DFT results

Compound	Space group	System	Functional	Formation energy of interstitial H⁺ at the valence-band top, from H2 gas [eV]
thenardite-type Cd2SiO4	-	H at an interstitial site (H_i)	r2SCAN, against HSE06's band edges	-1.65
Li2HgGeO4	Pmn2_1, #31	H at an interstitial site (H_i)	r2SCAN, against HSE06's band edges	-1.74
PdSiSe	Pca2_1, #29	H at an interstitial site (H_i)	r2SCAN, against HSE06's band edges	0.86